Crystal; Space group; System; Functional; Remark; Result
Sn4S2SeTe; Pm; -; rev-vdW-DF2; doubtful; hole effective mass (harmonic mean over directions) 0.675 m₀
Na6Cl5I; Cmmm; +1.5% biaxial strain in the (001) plane; GGA-PBE; doubtful; hole effective mass (harmonic mean over directions) 1.317 m₀
Sc4Se3Te3; P2/m; -; PBE+D3(BJ); -; hole effective mass (harmonic mean over directions) 0.269 m₀
CdB2ZrO6; R-3; -; GGA-PBE; -; hole effective mass (harmonic mean over directions) 1.221 m₀
Mg2SbCl; R3m; -; GGA-PBEsol; -; hole effective mass (harmonic mean over directions) 0.218 m₀
YScGaN3 (yttrium scandium gallium nitride); P3m1; -; GGA-PBEsol; -; "hole effective mass (harmonic mean over directions) 0.625 m₀; isotropic shear modulus μ (Hill approximation) 80.10 GPa; Hill-averaged Young's modulus 211.3 GPa; elastic constant C11 347.2 GPa; elastic constant C12 140.1 GPa"
NbTaAgLiO6; R3; +2% uniaxial strain along [1-100], other dimensions held; GGA-PBE; doubtful; hole effective mass (harmonic mean over directions) 1.831 m₀
MgPbZn2Te4 (magnesium lead zinc telluride); P-4m2; -; r²SCAN; -; hole effective mass (harmonic mean over directions) 0.704 m₀